Calculated properties

Within r2SCAN+rVV10 on rescaled rev-vdW-DF2 geometries, O in place of one Ni atom 1.7 Å below the Ni/Si-terminated NiSi(111) surface (axes b < a < c, O relaxes off the site) (remark: the same calculation in rev-vdW-DF2 missed its lab check on pure metals; metastable, as the impurity lies lower away from the site; reference state: a whole plane shifted sideways, so it may depend on the slab's size) is found to have an energy of the impurity at this site relative to the same kind of site 4.0 Å deep (negative means more stable here) of -1.17 eV.
Within r2SCAN + Kubo-Greenwood on PBEsol geometries, randomly placed interstitial N atoms in NiAl (Pm-3m) (6.1 per 100 lattice sites, atoms at rest, averaged over directions) (remark: not checked against measurements) is found to have a residual resistivity ρ0 of 86.9 uOhm cm and a specific residual resistivity of the defects ρ0/c of 14 μΩ cm per % of sites.
Within r2SCAN on r2SCAN+rVV10 geometries, anatase TiO₂ (001) (bulk I41/amd, free-standing slab, 6 cation layers) (εxx = εyy = +2%, clean slab) (remark: not checked against measurements; these methods wrongly put other TiO2 phases below rutile) is found to have an energy relative to the bulk rutile (P42/mnm) phase without strain of 356.9 meV per cation and an energy of the equally strained crystal that it was cut from relative to the bulk rutile (P42/mnm) phase without strain of -18.2 meV per cation.
Within PBE0-D3(BJ)//ωB97X-D3(BJ), F⁺ fragment ion production via e⁻ + MnF₂ → MnF + F⁺ + 2e⁻ in the gas phase (remark: not checked against measurements) is found to have a thermochemical threshold at 0 K of 22.85 eV.
Random substitution of molybdenum by silicon in Mo (Im3̄m, No. 229) (3.0 defects per 100 lattice sites) was studied in r2SCAN on PBEsol geometries, where its density of states at the Fermi level equals 0.51 states/(eV atom).
the Si vacancy on the Si-terminated (010) surface of CrB-type ZrSi (most stable bulk-truncated termination) was studied in RPBE (remark: the same calculation in r2SCAN missed its lab check on pure metals' adatoms), where its migration barrier along [001] equals 1.86 eV, its Q∥ (E_f + Em) for diffusion parallel to [001], stoichiometric crystal at 300 °C equals 3.31 eV, its diffusion barrier Em perpendicular to [001] equals 2.07 eV and its total activation energy of diffusion (E_form + E_mig), direction perpendicular to [001], stoichiometric crystal at 300 °C equals 3.52 eV.
A C atom (in C3H11AlN; bonded to 3 H and N; one of 3 alike) of reacted AlH3(NMe3) (split into C3H11AlN (on Cu) and H (on Cu)) on bare Cu(111) (coverage 1.14 per nm²) was studied in r2SCAN ΔSCF on r2SCAN+rVV10 geometries (remark: not checked against measurements; other products may be lower; the hole is probably overscreened in this small cell), where its core-level C 1s binding-energy shift (relative to C bonded to 3 H and N in gaseous AlH3(NMe3), after adding the adsorbate-free surface's work function) equals -0.29 eV and its final-state (screening) part of the C 1s shift (relative to C bonded to 3 H and N in gaseous AlH3(NMe3), after adding the adsorbate-free surface's work function) equals -1.57 eV.
Within LAK on r2SCAN geometries, a Ga atom (bonded to 4 O; 3.48 Å from the defect) (the lower in coupling of 2 such) at interstitial H (charge +1; as a hydroxyl; nearest metals Zn at 2.3 Å, Zn at 2.3 Å, In at 2.6 Å, Ga at 2.8 Å and In at 3.0 Å) in amorphous phase of In-Ga-Zn-O with 2:1:1 cation stoichiometry (remark: such values missed their lab check; a learned potential made the glass; the sign means little, as η is near 1) is found to have a ⁷¹Ga quadrupole coupling constant (C_Q) of -17.7 MHz.
A Si atom (bonded to 4 N at 1.67 to 1.90 Å; 3.3 Å from the defect's centre; 0.4 Å into the amorphous Si3N4 from the interface at the N face (000-1) of Al0.25Ga0.75N) at an N vacancy (charge +1; 1.4 Å into the amorphous Si3N4 from the interface at the N face (000-1) of Al0.25Ga0.75N) in a stack of Si₃N₄/Al₀.₂₅Ga₀.₇₅N system (polar Al₀.₂₅Ga₀.₇₅N orientations) was studied in HSE06 (remark: one small model of the interface; atoms move off their sites), where its Si IAO charge (ground state) equals 1.48 e.
Within r2SCAN, vacancy-compensated Cr-doped ZrO₂ (monoclinic, P21/c) with 6.25% Cr on cation sites and 1.56% vacancies on O sites (stress-free, Zr₃₀Cr₂O₆₃ SQS supercell, one configuration) (remark: not checked against measurements) is found to have a shortest lattice parameter of the pseudocubic cell of 5.149 Å, an intermediate pseudocubic lattice parameter of 5.189 Å and a largest of the three pseudocubic cell lengths of 5.340 Å.
the gas-phase dissociative ionization e⁻ + CoO → Co + O⁺ + 2 e⁻ was studied in PBE0-D3(BJ)//ωB97X-D3(BJ) (remark: not checked against measurements; the double hybrid and the other functionals disagree), where its thermochemical threshold at 0 K equals 17.73 eV.
N₂ adsorbed on Al-terminated theta-CuAl₂(001) was studied in rev-vdW-DF2 (remark: the surface itself rearranges), where its vibrational zero-point energy change accompanying adsorption equals 0.04 eV, its net charge of the adsorbed species by Bader analysis equals -2.58 e, its work function shift on adsorption at 1 adsorbate per 1.46 nm² equals 0.12 eV and its highest harmonic vibrational frequency of the adsorbate equals 899 cm^-1.
Within optB88-vdW//rev-vdW-DF2, the reaction CH3CH(CH3)NCHCNC(CH3)CH3* + O* → CH3CH(CH3)NCHCNC(CH2)CH3* + OH* on Ni(111) (remark: not checked against measurements) is found to have a ΔE_rxn (species adsorbed separately) of 0.38 eV.
Within transition-state theory on ωB97M(2)//PBE0-D3(BJ), the gas-phase reaction SiH3(OH) → SiH2 + H2O (remark: not checked against measurements) is found to have a lg(k∞/s⁻¹) at T = 200 °C of -23.7, a lg(k∞/s⁻¹) at T = 300 °C of -17.2 and a lg(k∞/s⁻¹) at T = 400 °C of -12.6.
Within HSE06 on r2SCAN+rVV10 geometries, polar orthorhombic (Pca21) ZrO2 with Si on 6.25% of the cation sites ((111) film at 0% biaxial strain, one quasi-random Zr30Si2O64 cell, lowest unconstrained path found for polarization reversal in 32 formula units) is found to have a calculated energy gap (at the transition state) of 5.64 eV.
Within ωB97M-V/SMD//B3LYP-D4, the third TS of aqueous Si–N bond scission by HF in Si(NH₂)₃-NHSi(NH₂)₃ (a molecular model of silicon nitride) (3 further explicit waters, etchant at 1 mol/L, associative path; at this point: H transfer) is found to have a Wiberg bond index of the Si–N bond to the leaving group of 0.48, a partial charge on the central Si from IAO population analysis of 1.75 e and an IAO charge q(N) of the leaving atom of -0.95 e.
The initial uptake of (2,4-dimethylpentadienyl)(ethylcyclopentadienyl)ruthenium after the inhibitor 3-hexyne (100 Pa; a layer with a one-molecule gap in each cell wherever it stays) on bare Ru(0001) versus methylated amorphous SiO₂ (a model of SiOCH), with 2.8 Si-CH₃ and 1.4 OH per nm² (precursor partial pressure 10 Pa) was studied in transition-state theory on optB88-vdW//r2SCAN+rVV10 (no better than guessing on published processes) (remark: r2SCAN+rVV10 missed its lab check on sticking probabilities; first steps on ideal surfaces, not a film's selectivity; one patch of a glass that a learned potential made; the slab may have a lower form; this approach missed its lab check on selectivity; uptake on Ru(0001) is rough; uptake on SiOCH may be too low), where its log10 of the ratio of the uptake rate on Ru(0001) to that on SiOCH at 250 °C equals -3.8 and its log10 of the ratio of the uptake rate on Ru(0001) to that on SiOCH at 350 °C equals -3.6.
An oxygen monovacancy complexed with fluorine incorporated on the oxygen sublattice in zircon-type HfSiO₄ (charge +1, atom: Si with 2 O at 1.65 Å and 1 F at 1.79 Å, 1.3 Å from the defect) was studied in r2SCAN ΔSCF (remark: such values missed their lab check; the frozen core may make Si's shifts 10 to 20% too large), where its binding-energy shift of the Si 2p photoemission peak from its position in the defect-free material equals -0.11 eV, its initial-state term of ΔEB(Si 2p) (defective minus perfect crystal) equals 0.41 eV and its final-state term of the Si 2p CLS (referenced to the defect-free bulk) equals -0.52 eV.
an isolated system of one neutral sulfur atom and one neutral gallium atom (classical trajectories on the repulsive branch of the lowest potential curve found, Ga impinging on stationary S, laboratory impact energy) was studied in scalar-relativistic r2SCAN (remark: not checked against measurements), where its nuclear stopping cross section at 317 eV equals 439 eV Å², its nuclear stopping cross section at 952 eV equals 771 eV Å², its nuclear stopping cross section at 3175 eV equals 1340 eV Å² and its nuclear stopping cross section at 9524 eV equals 1910 eV Å².
An oxygen monovacancy in bixbyite In₂O₃ (charge +2, atom: O with 4 In at 2.06 to 2.43 Å, 2.8 Å from the defect) was studied in PBEsol ΔSCF on r2SCAN geometries (remark: such values missed their lab check), where its binding-energy shift of the O 1s photoemission peak from its position in the defect-free material equals 0.80 eV.
Within HSE06, the F dopant at the O site of amorphous Ga-Zn-O with cation ratio Ga:Zn = 1:2 (O site, d(O–Zn) = 1.96, 1.97, 1.99, 2.00 Å in the pristine structure) (remark: a learned potential made the glass; not checked against measurements; one site in one model) is found to have a (-1/+1) thermodynamic transition level below the conduction band edge of -0.39 eV.
W (Im3̄m, No. 229) (compression ∥ [100], all other σij = 0) was studied in RPBE, where its compressive true stress σ_true at 10.9% compressive strain equals 44.7 GPa, its compressive true stress σ_true at 12% compressive strain equals 43.4 GPa and its compressive true stress σ_true at 14% compressive strain equals 33.4 GPa.
gaseous Ga(OAc)2 (name: bis(acetato)gallium) was studied in binary-encounter-Bethe (BEB) theory on Hartree-Fock orbitals with an ωB97M-V threshold (remark: not checked against measurements), where its Maxwellian EII rate coefficient at kT_e = 2 eV equals 2.8e-16 m³/s, its Maxwellian EII rate coefficient at kT_e = 3 eV equals 2.1e-15 m³/s, its Maxwellian EII rate coefficient at kT_e = 5 eV equals 1.4e-14 m³/s and its Maxwellian EII rate coefficient at kT_e = 10 eV equals 8.7e-14 m³/s.
V_Al at the Al/Cu-terminated C2/m CuAl(100) surface (cut: ideal, termination: lowest energy, cell angle β: 125°) was studied in PBEsol + transition-state theory with r2SCAN vibrations (remark: the same calculation in r2SCAN missed its lab check on pure metals' adatoms; its lowest form is Al vacancy plus Cu vacancy plus Cu adatom; this ideal face wouldn't be stable in equilibrium), where its log10 of the single-defect diffusivity in the [01̄0] direction in cm² s⁻¹ at 300 °C equals -9.9, its log10 of the surface diffusion coefficient for mass transport times layer thickness, δD_s in cm³/s, at 100 °C along [01̄0] for the stoichiometric crystal equals -31.2, its log10 of the surface diffusion coefficient for mass transport times layer thickness, δD_s in cm³/s, at 300 °C along [01̄0] for the stoichiometric crystal equals -23.6 and its log10 of the surface diffusion coefficient for mass transport times layer thickness, δD_s in cm³/s, at 400 °C along [01̄0] for the stoichiometric crystal equals -21.5.
Within LC-ωPBE-D3(BJ)/SMD//B3LYP-D4, the aqueous cleavage of the Al-O bond of [Al(H2O)5-OH2]³⁺ by water (microsolvated by 3 additional waters, water exchange in pure water) (remark: this method missed its lab check; continuum solvation is poor at so high a charge; ωB97M-V's barriers on metals are below measured ones) is found to have a Gibbs energy of activation at 25 °C taken as the largest increase from the reactants or any preceding minimum of 57.4 kJ/mol and a log10 of the Eyring rate constant per bond (s⁻¹) in pure water at 25 °C of 2.7.
An inhibitor layer of aniline (bound by aniline + OH* → C6H6N* + H2O) on disordered RuO₂ on Ru(0001) with an OH density of 3.8 nm⁻² (ruthenium native-oxide model) (supercell area of 1.57 nm²) was studied in r2SCAN+rVV10 (remark: this method missed its lab check on layers' densities and losses; its electronic state is in doubt; one patch of a glass that a learned potential made; sensitive to the site), where its ΔE per molecule added, θ = 2.5 → 3.2 nm⁻² equals -0.70 eV and its ΔE per molecule added, θ = 3.2 → 3.8 nm⁻² equals -0.30 eV.
Within HSE06, Gd,Nb-codoped polar orthorhombic HfO₂ (Pca2₁) with 3.12% Gd and 3.12% Nb on the cation sites (stress-free, Hf₃₀GdNbO₆₄ SQS supercell, one configuration) (remark: not checked against measurements) is found to have a mean electronic dielectric constant of 4.45.
Within a mean-field microkinetic model on r2SCAN+rVV10//rev-vdW-DF2 (worse than guessing on published processes), thermal ALD of MoSi2 on Si-terminated tetragonal MoSi2(112) from Mo((CH3)3CN)2(N(CH3)2)2, then SiH4, then H2 (doses: 10 Pa for 2 s then 100 Pa for 10 s then 100 Pa for 10 s, with 5 s purges) (remark: this model missed its lab check; growth from the precursor alone may be false; the model has no sink for the precursor's carbon, so any that stays limits growth; saturation is unsure, as dense layers rebuild the surface; no growth of MoSi2, with solid Si3N4 favoured; that may be false, as this functional puts deposition too far uphill; the precursor alone deposits more if its residues can form a compound; not yet steady) is found to have a net growth per cycle of molybdenum at a deposition temperature of 300 °C of 0.014 atoms/nm² and a net growth per cycle of silicon at a deposition temperature of 300 °C of 0.028 atoms/nm².
Within PBE0-D3(BJ), gaseous ZrI (remark: spin-orbit coupling is treated only roughly) is found to have a broken-symmetry doublet–quartet energy difference, E(BS doublet) − E(quartet) of 26.2 kJ/mol.
Within HSE06 on r2SCAN geometries, an O atom (of a hydroxyl; neighbours Ga at 1.90 Å (which has 4 O), In at 2.28 Å (6 O), In at 2.56 Å (7 O); H at 0.979 Å; 0.98 Å from the defect) at interstitial H (charge +1; as a hydroxyl; nearest metals Ga at 2.4 Å, In at 2.7 Å, Ga at 3.0 Å, Ga at 3.0 Å and In at 3.1 Å) in amorphous In-Ga-O with In:Ga = 1:1 (remark: such values missed their lab check; a learned potential made the glass; the sign means little, as η is near 1) is found to have a ¹⁷O quadrupolar coupling constant C_Q of 6.06 MHz and an electric-field-gradient (EFG) asymmetry η of 0.97.
Within scalar-relativistic r2SCAN, an isolated system of one neutral germanium atom and one neutral tin atom (classical trajectories on the repulsive branch of the lowest potential curve found, at the stated c.m. energy) (remark: not checked against measurements) is found to have an elastic momentum-transfer cross section Qm at 100 eV of 4.49 Å², an elastic momentum-transfer cross section Qm at 300 eV of 2.91 Å², an elastic momentum-transfer cross section Qm at 1000 eV of 1.64 Å² and an elastic momentum-transfer cross section Qm at 3000 eV of 0.856 Å².
Within B2GP-PLYP-D3(BJ)//ωB97X-D3(BJ), the gas-phase dissociative electron attachment e⁻ + AlHMe2 → AlMe2⁻ + H (remark: not checked against measurements) is found to have a thermochemical threshold at 0 K of 2.73 eV.